Task: estimate the MACE-MPA-0 (machine-learned potential) result for TaNbP2 (Imm2, orthorhombic).
Answer: compression modulus 207 GPa

Q: What does MACE-MPA-0 (machine-learned potential) give for Mg3CdHg4O8 (Pm, monoclinic)?
A: The compression modulus is 65 GPa.

Q: What does PBEsol give for BaSrHf2O6 (P4/mmm, tetragonal)?
A: The compression modulus is 174 GPa.

Q: What does MACE-MPA-0+D3(BJ) (machine-learned potential) give for Lu2Si2O7 (P2_1/m, monoclinic)?
A: The compression modulus is 124 GPa.

Q: What does SevenNet-l3i5 (machine-learned potential) give for Ru4RhCo3 (Pmm2, orthorhombic)?
A: The compression modulus is 255 GPa.

Q: What does PET-OMat-S (machine-learned potential) give for Al3V3N8 (P-6)?
A: The compression modulus is 163 GPa.

Q: What does PET-OMAD-S+D3(BJ) (machine-learned potential) give for NaCdP (P63mc)?
A: The compression modulus is 33 GPa.

Task: estimate the MACE-MPA-0 (machine-learned potential) result for ScInGa2O6 (R3, rhombohedral).
Answer: compression modulus 159 GPa